DFT results

* rhombohedral MgMnZr₂O₆ (R3, no. 146): Meep, on r2SCAN with the gap of HSE06 wire-grid polarizer extinction ratio at 248 nm 3.5 dB, wire-grid polarizer transmittance at 248 nm 87 %
* rhombohedral Ba₈Sb₁₀O₂₇ (R3̄, no. 148): Meep, on r2SCAN wire-grid polarizer extinction ratio at 248 nm 14.5 dB, wire-grid polarizer transmittance at 248 nm 58 %